DFT results

| Crystal | Symmetry | Case | Functional | Remark | Result |
|---|---|---|---|---|---|
| NbRuCoAl | Pmmm | - | PBEsol | - | spin-orbit-induced magnetic anisotropy energy (positive for an easy axis) 0.018 meV per atom; magnetocrystalline anisotropy constant K (K > 0 for an easy axis) 0.217 MJ/m³; orbital moment of the most magnetic element 0.028 Bohr magnetons; Voigt-Reuss-Hill Poisson ratio ν_VRH 0.328; longitudinal sound velocity v_l (polycrystalline) 6.242 km s⁻¹; transverse sound velocity v_t of the polycrystalline aggregate 3.161 km s⁻¹ |
| Cr5Ir | P4/mmm | - | PBEsol | doubtful | spin-orbit-induced magnetic anisotropy energy (positive for an easy axis) -0.095 meV per atom; magnetocrystalline anisotropy constant K (K > 0 for an easy axis) -1.305 MJ/m³ |
| Co4PtNi | P-6m2 | - | PBEsol | doubtful | spin-orbit-induced magnetic anisotropy energy (positive for an easy axis) 0.099 meV per atom; magnetocrystalline anisotropy constant K (K > 0 for an easy axis) 1.389 MJ/m³ |
| CoAg2Cu2 | I4/mmm | (001) in-plane biaxial strain of +2%, no out-of-plane cell relaxation | LDA | doubtful | spin-orbit-induced magnetic anisotropy energy (positive for an easy axis) 0.046 meV per atom; magnetocrystalline anisotropy constant K (K > 0 for an easy axis) 0.552 MJ/m³ |
| RhCo2Ni | Pmm2 | - | PBEsol | doubtful: the differences between the cells may be largely numerical noise or rounding | spin-orbit-induced magnetic anisotropy energy (positive for an easy axis) -0.015 meV per atom; magnetocrystalline anisotropy constant K (K > 0 for an easy axis) -0.205 MJ/m³ |
| FePt6Hg | P4/mmm | with the lattice vectors of FePt6Zn | PBEsol | doubtful | spin-orbit-induced magnetic anisotropy energy (positive for an easy axis) -0.041 meV per atom; magnetocrystalline anisotropy constant K (K > 0 for an easy axis) -0.455 MJ/m³ |
| Cu2RhCo4Ni | P4/mmm | with the lattice vectors of Ir2RhCo4Ni | rVV10 | doubtful | spin-orbit-induced magnetic anisotropy energy (positive for an easy axis) -0.088 meV per atom; magnetocrystalline anisotropy constant K (K > 0 for an easy axis) -1.131 MJ/m³ |